compound  case  functional  remark  harmonic average of the effective mass of holes over crystal directions [m_0]
In3GaTe4  sheet, +1.5% uniaxial strain along a shortest lattice vector  DFT-PBEsol  doubtful  4.100